Computed values

hafnium cobalt phosphide HfCo2P2 (space group #164), neutral Hf vacancy, 30 atoms per supercell; r2SCAN+rVV10; N(E) within ~0.4 eV of EF 0.649 states/eV per atom
Cu4Sr2GeP3 (space group #115); LDA; N(E) within ~0.4 eV of EF 0.299 states/eV per atom
Pd3InAs (space group P1), Ag substituting for In (site 1 of 2), 1 in 6; SOGGA; N(E) within ~0.4 eV of EF 0.411 states/eV per atom
niobium molybdenum nitride NbMoN2 (space group #187), neutral N vacancy, 36 atoms per supercell; optB88-vdW; N(E) within ~0.4 eV of EF 0.385 states/eV per atom